DFT results

Formula & System & Theory & Remark & Result \\
\hline
protolytic elimination of HF from MoOF$_{4}$ + HI to form MoOF$_{3}$I in the gas phase & - & PW6B95-D3(BJ)//ωB97X-D3(BJ) & the same calculation in ωB97M-V missed its lab check on transition metals' reaction enthalpies & ΔH of reaction at 298 K 16.6 kJ/mol \\
the gas-phase reaction Ti(nPr)4 → TiH(nPr)3 + propene & - & CCSD(T)//PBE0-D3(BJ) & not checked against measurements & enthalpy change of the reaction at 298 K 122.2 kJ/mol \\
the gas-phase reaction GaH3 + H2O → GaH2(OH) + H2 & - & CCSD(T)//PBE0-D3(BJ) & not checked against measurements & enthalpy change of the reaction at 298 K -57.0 kJ/mol \\
protolytic cleavage of a ligand from Rh(CH$_{2}$CHCH$_{2}$)$_{3}$ by (CH$_{3}$)$_{3}$CNH$_{2}$ yielding Rh((CH$_{3}$)$_{3}$CNH)(CH$_{2}$CHCH$_{2}$)$_{2}$ and CH$_{3}$CHCH$_{2}$ in the gas phase & - & r2SCAN-D4//ωB97X-D3(BJ) & the same calculation in ωB97M-V missed its lab check on transition metals' reaction enthalpies & ΔH of reaction at 298 K 71.2 kJ/mol \\
gas-phase reaction NbOCl3 → NbOCl2 + Cl & - & ωB97M(2)//PBE0-D3(BJ) & not checked against measurements & molar reaction enthalpy at 298 K 435.4 kJ/mol \\
metathesis reaction PtCl2(CO)2 + AlH(CH3)2 → PtHCl(CO)2 + Al(CH3)2Cl in the gas phase & - & CCSD(T)//ωB97X-D3(BJ) & not checked against measurements & ΔH of reaction at 298 K -151.6 kJ/mol \\
the gas-phase reaction Ru(PF3)5 → Ru(PF3)4 + PF3 & - & rev-vdW-DF2//PBE0-D3(BJ) & the same calculation in ωB97M-V missed its lab check & molar reaction enthalpy at 298 K 152.1 kJ/mol \\
gas-phase reaction WHF4 → WF3 + HF & - & CCSD(T)//PBE0-D3(BJ) & not checked against measurements & enthalpy change of the reaction at 298 K 184.3 kJ/mol \\
protolytic elimination of H$_{2}$ from SiHCl$_{3}$ + HI to form SiCl$_{3}$I in the gas phase & - & CCSD(T)//ωB97X-D3(BJ) & - & ΔH of reaction at 298 K -54.2 kJ/mol \\
gas-phase reaction cyclo[C(CH2CH3)(SiH3)CHCHCHCH] → cyclo[CH(CH2CH3)CHCHCHCH] + SiH2 & - & r2SCAN+rVV10//PBE0-D3(BJ) & not checked against measurements & molar reaction enthalpy at 298 K 267.4 kJ/mol \\
gas-phase reaction Cu(Me-amd) + H2O → Cu(OH) + HMe-amd & Me-amd: N,N'-dimethylacetamidinato & ωB97M-V//PBE0-D3(BJ) & not checked against measurements & enthalpy change of the reaction at 298 K 39.4 kJ/mol; ΔG (298 K, 1 bar) 35 kJ/mol; ΔG (500 K, 1 bar) 32 kJ/mol; ΔG (700 K, 1 bar) 28 kJ/mol \\
gas-phase reaction Ru(hfac)2(CO)2 + NH3 → Ru(NH2)(hfac)(CO)2 + Hhfac & hfac: hexafluoroacetylacetonato & ωB97M-V//PBE0-D3(BJ) & not checked against measurements & enthalpy change of the reaction at 298 K 159.4 kJ/mol; ΔG (298 K, 1 bar) 139 kJ/mol; ΔG (500 K, 1 bar) 124 kJ/mol; ΔG (700 K, 1 bar) 108 kJ/mol \\
the gas-phase reaction SnH3(SiH3) → SnH2 + SiH4 & - & r2SCAN-D4//PBE0-D3(BJ) & not checked against measurements & enthalpy change of the reaction at 298 K 109.9 kJ/mol \\
gas-phase abstraction Ru(C2H5)Cp(CO)2 + H → Ru(CH3CH)Cp(CO)2 + H2 & - & PW6B95-D3(BJ)//ωB97X-D3(BJ) & the same calculation in ωB97M-V missed its lab check on transition metals' reaction enthalpies & ΔH of reaction at 298 K -31.7 kJ/mol \\
gas-phase reaction SnBr4 + H2S → SnBr3(SH) + HBr & - & ωB97M-V//PBE0-D3(BJ) & not checked against measurements & enthalpy change of the reaction at 298 K 34.3 kJ/mol; ΔG (298 K, 1 bar) 28 kJ/mol; ΔG (500 K, 1 bar) 23 kJ/mol; ΔG (700 K, 1 bar) 19 kJ/mol \\
metathesis reaction WOF4 + AlCl3 → WOClF3 + AlCl2F in the gas phase & - & PBE0-D3(BJ)//ωB97X-D3(BJ) & not checked against measurements & ΔH of reaction at 298 K 1.6 kJ/mol \\
the gas-phase reaction Al(CH3)3 + Si(NH2)4 → Al(NHSi(NH2)3)(CH3)2 + CH4 & second reactant: a molecular model of an amino group; surface modeled: silicon nitride & PW6B95-D3(BJ)//ωB97X-D3(BJ) & not checked against measurements; the new group bends back onto the metal, which a surface may not allow & ΔH of reaction at 298 K -165.0 kJ/mol \\
gas-phase protolysis SiH3N(CH3)2 + HCOOH → SiH2(N(CH3)2)(OCHO) + H2 & - & PBE0-D3(BJ)//ωB97X-D3(BJ) & - & ΔH of reaction at 298 K -91.9 kJ/mol \\
gas-phase reaction cyclo[CH2CH2CH2CH2CH2CH2] → cyclo[CH2CH2CH2CH2CHCH] + H2 & - & PBE0-D3(BJ) & not checked against measurements & molar reaction enthalpy at 298 K 132.0 kJ/mol; ΔS$_{reaction}$ (T = 298 K, P = 1 bar) 142 J/(mol K) \\
gas-phase reaction MoHCp(CO)3 → MoHCp(CO)2 + CO & - & optB88-vdW//PBE0-D3(BJ) & the same calculation in ωB97M-V missed its lab check; a ground state's spin is unsure & molar reaction enthalpy at 298 K 224.5 kJ/mol \\
gas-phase reaction Zr(OtBu)4 + NH3 → Zr(NH2)(OtBu)3 + tBuOH & - & PBE0-D3(BJ) & not checked against measurements & enthalpy change of the reaction at 298 K 81.7 kJ/mol; entropy of reaction, ΔS$_{rxn}$ (T = 298 K, P = 1 bar) 12 J/(mol K) \\
reaction of AlCl3 with HI to form AlCl2I and HCl in the gas phase & - & PBE0-D3(BJ)//ωB97X-D3(BJ) & - & ΔH of reaction at 298 K 7.9 kJ/mol \\
gas-phase reaction Al(CH3CH(CH2)CH3)2Cp → Al(CH3CH(CH2)CH3)Cp + CH3CH(CH2)CH3 & - & r2SCAN-D4//PBE0-D3(BJ) & not checked against measurements & molar reaction enthalpy at 298 K 279.2 kJ/mol \\
vapor-phase conversion of Ru(CO)$_{3}$ into Ru(C$_{2}$H$_{5}$)I(CO)$_{3}$ via CH$_{3}$CH$_{2}$I oxidative addition & - & PBE0-D3(BJ)//ωB97X-D3(BJ) & the same calculation in ωB97M-V missed its lab check on transition metals' reaction enthalpies & ΔH of reaction at 298 K -214.5 kJ/mol \\